Computed values

## the reaction cyclo[C(C(CH)(CH3))CHCHC(CH2)CHCH]* → cyclo[C(C(C)(CH3))CHCHC(CH2)CHCH]* + H* on Ru(10-11)
harmonic transition-state theory on RPBE//rev-vdW-DF2 results
200 °C forward rate constant, log10(k/s⁻¹): 8.4
300 °C forward rate constant, log10(k/s⁻¹): 9.2
400 °C forward rate constant, log10(k/s⁻¹): 9.7
log10 of the reverse reaction rate per site in s⁻¹ at unit coverages and 300 °C: 6.4

## reaction cyclo[C(CH2)CCCHCH]* → CH2C(C)CHCHC* on Sc/Si-terminated ScSi(010) (axes c < a < b)
harmonic transition-state theory on r2SCAN+rVV10//rev-vdW-DF2 results
remark: the same calculation in rev-vdW-DF2 missed its lab check on barriers
200 °C forward rate constant, log10(k/s⁻¹): 2.1
300 °C forward rate constant, log10(k/s⁻¹): 4.1
400 °C forward rate constant, log10(k/s⁻¹): 5.6
log10 of the reverse rate constant in s⁻¹ at 300 °C: 8.6

## the reaction SiHCl2* → SiHCl* + Cl* on Rh(111)
harmonic transition-state theory on optB88-vdW//rev-vdW-DF2 results
remark: the same calculation in rev-vdW-DF2 missed its lab check on barriers
200 °C forward rate constant, log10(k/s⁻¹): 11.6
300 °C forward rate constant, log10(k/s⁻¹): 11.7
400 °C forward rate constant, log10(k/s⁻¹): 11.8
log10 of the reverse reaction rate per site in s⁻¹ at unit coverages and 300 °C: 6.8

## H atom transfer from adsorbed C₂H₅ to the Si-terminated (112) surface of tetragonal MoSi₂, leaving CH₃CH*
harmonic transition-state theory on optB88-vdW//rev-vdW-DF2 results
remark: the same calculation in rev-vdW-DF2 missed its lab check on barriers; the barrier may be too low, as DFT didn't follow the whole path
200 °C forward rate constant, log10(k/s⁻¹): -2.5
300 °C forward rate constant, log10(k/s⁻¹): 0.1
400 °C forward rate constant, log10(k/s⁻¹): 1.9
log10 of the reverse reaction rate per site in s⁻¹ at unit coverages and 300 °C: 3.6

## SiIN(C(CH₃)(NCH₃))(CH₃)* → Me-amd* + SiI* on Si-terminated IrSi(011) (b < a < c), Me-amd: N,N'-dimethylacetamidinate
harmonic transition-state theory on rev-vdW-DF2 results
remark: this method missed its lab check on barriers
200 °C forward rate constant, log10(k/s⁻¹): 6.0
300 °C forward rate constant, log10(k/s⁻¹): 7.2
400 °C forward rate constant, log10(k/s⁻¹): 8.1

## the reaction Al(iPr-amd)(CH3)2* → Al(CH3)2* + iPr-amd* on Cu(111), iPr-amd: N,N'-diisopropylacetamidinate
harmonic transition-state theory on rev-vdW-DF2 results
remark: this method missed its lab check on barriers
200 °C forward rate constant, log10(k/s⁻¹): 2.2
300 °C forward rate constant, log10(k/s⁻¹): 3.8
400 °C forward rate constant, log10(k/s⁻¹): 4.9
log10 of the reverse reaction rate per site in s⁻¹ at unit coverages and 300 °C: 9.3
reactive sticking coefficient at 300 °C (log10): -6.8

## surface reaction SiH₃F_ads → SiH₂F_ads + H_ads on single-crystal Mo(111)
harmonic transition-state theory on r2SCAN+rVV10//rev-vdW-DF2 results
remark: the same calculation in rev-vdW-DF2 missed its lab check on barriers; it probably has a faster way to split
200 °C forward rate constant, log10(k/s⁻¹): 12.6
300 °C forward rate constant, log10(k/s⁻¹): 12.7
400 °C forward rate constant, log10(k/s⁻¹): 12.7
log10 of the reverse reaction rate per site in s⁻¹ at unit coverages and 300 °C: -2.7
reactive sticking coefficient at 300 °C (log10): 0.0

## SiFCH₃(a) → CH₃(a) + SiF(a), NiSi(111), Ni/Si termination
harmonic transition-state theory on rev-vdW-DF2 results
remark: this method missed its lab check on barriers
200 °C forward rate constant, log10(k/s⁻¹): 2.3
300 °C forward rate constant, log10(k/s⁻¹): 4.0
400 °C forward rate constant, log10(k/s⁻¹): 5.2
log10 of the reverse reaction rate per site in s⁻¹ at unit coverages and 300 °C: -2.1

## surface reaction PtCl₂(CO)₂(ads) + SiH₃(ads) → PtCl(CO)₂(ads) + SiH₃Cl(ads) on Si-terminated PtSi(011) (lattice parameters b < a < c)
harmonic transition-state theory on optB88-vdW//rev-vdW-DF2 results
remark: the same calculation in rev-vdW-DF2 missed its lab check on barriers; a pose with a barely broken bond is lower; the barrier may be far too high, as the path may not begin at the reactant's lowest pose; further bonds break past the saddle
base-10 logarithm of the per-site forward rate constant in s⁻¹ at 200 °C and unit coverages: 8.1
base-10 logarithm of the per-site forward rate constant in s⁻¹ at 300 °C and unit coverages: 8.8
base-10 logarithm of the per-site forward rate constant in s⁻¹ at 400 °C and unit coverages: 9.2

## CH₃CNCH₃* → CH₃NCCH₂* + H* step on ruthenium/silicon-terminated CsCl-type RuSi(110)
harmonic transition-state theory on r2SCAN+rVV10//rev-vdW-DF2 results
remark: the same calculation in rev-vdW-DF2 missed its lab check on barriers
200 °C forward rate constant, log10(k/s⁻¹): 3.3
300 °C forward rate constant, log10(k/s⁻¹): 4.6
400 °C forward rate constant, log10(k/s⁻¹): 5.6
log10 of the reverse reaction rate per site in s⁻¹ at unit coverages and 300 °C: 8.4

## reaction Cu(acac)* → Cu(CH3C(O)CHC(CH2)O)* + H* on Al-terminated θ-CuAl2(001), acac: acetylacetonate
harmonic transition-state theory on rev-vdW-DF2 results
remark: this method missed its lab check on barriers; the surface itself rearranges
200 °C forward rate constant, log10(k/s⁻¹): 0.0
300 °C forward rate constant, log10(k/s⁻¹): 2.4
400 °C forward rate constant, log10(k/s⁻¹): 4.1
log10 of the reverse reaction rate per site in s⁻¹ at unit coverages and 300 °C: 4.8

## the reaction Sc(cyclo[CCHCHCHCH])Cp2* → ScCp2* + cyclo[CCHCHCHCH]* on Al/Sc-terminated Al3Sc(111)
harmonic transition-state theory on rev-vdW-DF2 results
remark: this method missed its lab check on barriers; the surface itself rearranges
200 °C forward rate constant, log10(k/s⁻¹): 4.3
300 °C forward rate constant, log10(k/s⁻¹): 5.7
400 °C forward rate constant, log10(k/s⁻¹): 6.7
log10 of the reverse reaction rate per site in s⁻¹ at unit coverages and 300 °C: 7.5